First-principles data

Q: What does r2SCAN+rVV10 give for one He atom in densified amorphous SiO2 (at one cell's bottleneck, in a ring of 6 Si and 6 O atoms, centred 1.85 Å from the nearest atom of the undisturbed glass, closest contact He to O 2.13 Å) (remark: the glass is a bond-switching model)?
A: The jump distance is 3.8 Å, the largest net atomic displacement in the glass network on barrier crossing is 0.2 Å, the single-hop migration barrier from the shallower site (coarser settings) is 0.54 eV and the activation energy for that single hop out of the deeper well (coarser computational settings) is 0.55 eV.